Q: What does N12 give for the (100) surface of Ag2Zn8Ga [C2/m] (6.7 Å film)?
A: The electronic density of states near the Fermi level (within about 0.2 eV) is 0.270 states/eV per atom.

Q: What does DFT-HSE06 give for the (010) facet of Ni5 Si1 [Cmmm] (d_slab = 20.4 Å)?
A: The electronic density of states near the Fermi level (within about 0.2 eV) is 0.319 states/eV per atom, the degree of spin polarisation around EF is -1.91 % and the maximum local spin moment is 0.776 Bohr magnetons.

Q: What does mBEEF give for Ca1 La1 [P4/nmm]?
A: The electronic density of states near the Fermi level (within about 0.2 eV) is 1.282 states/eV per atom.

Task: estimate the r2SCAN+SOC result for Pd3 Sc2 Y1 [P4/mmm].
Answer: electronic density of states near the Fermi level (within about 0.2 eV) 0.594 states/eV per atom

Task: estimate the MVS result for a (001)-oriented film of Cu4 La3 Pt2 (~8 Å thick ({10-11} of the parent hexagonal lattice)).
Answer: electronic density of states near the Fermi level (within about 0.2 eV) 0.633 states/eV per atom

Task: estimate the DFT-r2SCAN result for the (11-20) facet of Ag2 Ga1 Sc4 Zn1 [R-3m] (d_slab = 7.1 Å).
Answer: electronic density of states near the Fermi level (within about 0.2 eV) 0.901 states/eV per atom

Task: estimate the BLYP result for the (101) facet of Ir1 Pt1 Sn4 [P4/mmm] (d_slab = 7.4 Å).
Answer: electronic density of states near the Fermi level (within about 0.2 eV) 0.417 states/eV per atom

Task: estimate the DFT-PBEsol result for the (110) facet of Al4 Ni5 Zr1 [P4/mmm] (d_slab = 8.2 Å).
Answer: electronic density of states near the Fermi level (within about 0.2 eV) 0.652 states/eV per atom

Task: estimate the vdW-DF2 result for Au1 Ga1 Hf4 N2 [P-6m2].
Answer: electronic density of states near the Fermi level (within about 0.2 eV) 0.371 states/eV per atom

Task: estimate the r2SCAN+D3(BJ) result for a sheet of IrNi3Se8 [P-3m1] (3 layers).
Answer: electronic density of states near the Fermi level (within about 0.2 eV) 0.297 states/eV per atom

Q: What does DFT-r2SCAN give for the (100) facet of Ga2 La1 Zr2 [I4/mmm] (d_slab = 4.3 Å)?
A: The electronic density of states near the Fermi level (within about 0.2 eV) is 1.615 states/eV per atom.

Q: What does DFT-r2SCAN give for Nb1 Rh1 Ru1 Sc1 [F-43m]?
A: The electronic density of states near the Fermi level (within about 0.2 eV) is 0.794 states/eV per atom and the mean Fermi velocity ⟨vF⟩ is 3.298 10⁵ m/s.

Q: What does TM give for a (10-10)-oriented film of Al1 F6 K2 (thickness t ≈ 10 Å (ordered-cell indices), Cs substitution at the outermost K sites)?
A: The electronic density of states near the Fermi level (within about 0.2 eV) is 1.507 states/eV per atom.

Q: What does DFT-r2SCAN give for Pt1 Ru1 Ta2 [I4/mmm]?
A: The electronic density of states near the Fermi level (within about 0.2 eV) is 0.636 states/eV per atom and the mean Fermi velocity ⟨vF⟩ is 5.907 10⁵ m/s.

Q: What does TASK give for Al1 Pt1 Th1 [P-62m]?
A: The electronic density of states near the Fermi level (within about 0.2 eV) is 0.351 states/eV per atom.

Task: estimate the DFT-PBEsol result for a (100)-oriented film of C2 Nb2 Zr1 (approximately 10 Å thick, indexed in the unit cell of the ordered structure).
Answer: electronic density of states near the Fermi level (within about 0.2 eV) 0.447 states/eV per atom

Task: estimate the DFT-PBEsol result for the (10-10) facet of Au2 U1 [P6/mmm] (d_slab = 16.6 Å) (remark: not the ground state).
Answer: electronic density of states near the Fermi level (within about 0.2 eV) 1.778 states/eV per atom, degree of spin polarisation around EF 76.78 % and maximum local spin moment 2.461 Bohr magnetons

Task: estimate the DFT-r2SCAN result for the (100) facet of Al1 Fe5 Mn2 [I4/mmm] (d_slab = 3.9 Å).
Answer: electronic density of states near the Fermi level (within about 0.2 eV) 1.015 states/eV per atom, degree of spin polarisation around EF -56.18 % and maximum local spin moment 3.704 Bohr magnetons

Task: estimate the BEEF-vdW result for the (101) facet of Co2 Se2 Tl1 [I4/mmm] (d_slab = 10.9 Å).
Answer: electronic density of states near the Fermi level (within about 0.2 eV) 0.879 states/eV per atom and maximum local spin moment 0.044 Bohr magnetons

Q: What does DFT-PBEsol give for the (100) surface of Ti4Al [Imma] (8.8 Å film)?
A: The electronic density of states near the Fermi level (within about 0.2 eV) is 1.596 states/eV per atom.

Task: estimate the BEEF-vdW result for the (100) surface of Au5Ga2Ge2 [C2/m] (10.7 Å film).
Answer: electronic density of states near the Fermi level (within about 0.2 eV) 0.390 states/eV per atom

Task: estimate the r2SCAN+SOC result for Ca3PtAl3Sn2 [P-62m].
Answer: electronic density of states near the Fermi level (within about 0.2 eV) 0.371 states/eV per atom

Q: What does DFT-HSE06 give for the (100) surface of FrAgF5 [C2/m] (8.9 Å film)?
A: The electronic density of states near the Fermi level (within about 0.2 eV) is 0.060 states/eV per atom.

Q: What does r2SCAN+rVV10 give for the (101) surface of Hf2Co2Au [P4/mbm] (10.2 Å film)?
A: The electronic density of states near the Fermi level (within about 0.2 eV) is 0.759 states/eV per atom.

Q: What does DFT-HSE06 give for the (110) facet of C2 Hf1 N3 Ti4 [I4mm] (d_slab = 6.5 Å)?
A: The electronic density of states near the Fermi level (within about 0.2 eV) is 0.211 states/eV per atom.

Q: What does DFT-PBEsol give for the (10-10) facet of Pt1 Sc1 Y1 [P-62m] (d_slab = 18.3 Å)?
A: The electronic density of states near the Fermi level (within about 0.2 eV) is 1.142 states/eV per atom.

Q: What does BEEF-vdW give for Al1 Ga2 La1 Pt1 [Imm2]?
A: The electronic density of states near the Fermi level (within about 0.2 eV) is 0.484 states/eV per atom.

Q: What does rVV10 give for a sheet of NbMo4SSe9 [Cm] (2 layers)?
A: The electronic density of states near the Fermi level (within about 0.2 eV) is 0.414 states/eV per atom.

Task: estimate the HISS+SOC result for the (10-11) facet of Al4 Cu1 Ir2 [R-3m] (d_slab = 10.8 Å).
Answer: electronic density of states near the Fermi level (within about 0.2 eV) 0.271 states/eV per atom

Task: estimate the rev-vdW-DF2 result for a (110)-oriented film of In1 Pt1 Y2 (thickness t ≈ 10 Å (ordered-cell indices), Cd substitution at the outermost In sites).
Answer: electronic density of states near the Fermi level (within about 0.2 eV) 0.790 states/eV per atom

Q: What does DFT-PBEsol give for the (110) facet of Fe1 Ru1 Sc1 Ta1 [F-43m] (d_slab = 6.6 Å)?
A: The electronic density of states near the Fermi level (within about 0.2 eV) is 1.020 states/eV per atom, the degree of spin polarisation around EF is -32.28 % and the maximum local spin moment is 1.371 Bohr magnetons.

Task: estimate the DFT-r2SCAN result for the (001) facet of Ir2 Ni1 [Pnma] (d_slab = 3.9 Å).
Answer: electronic density of states near the Fermi level (within about 0.2 eV) 0.855 states/eV per atom, degree of spin polarisation around EF 2.01 % and maximum local spin moment 0.992 Bohr magnetons